amorphous 5:1:3 indium-gallium-zinc oxide, O atom (neighbours Ga at 1.89 Å (which has 4 O), Zn at 2.02 Å (4 O), In at 2.24 Å (6 O), In at 2.35 Å (5 O); 3.54 Å from the defect) at an O vacancy holding one H (charge +1; as H on metal; the missing O was bonded to 3 In and 1 Zn; nearest metals Zn at 1.6 Å, In at 2.1 Å, In at 2.6 Å, Zn at 3.0 Å and In at 3.0 Å)
functional: LAK ΔSCF on r2SCAN geometries
remark: not checked against measurements; a learned potential made the glass; without the cell's charged background, about 0.2 eV higher per unit of positive charge
O 1s XPS binding energy shift vs. the mean over O atoms in the defect-free film: 0.10 eV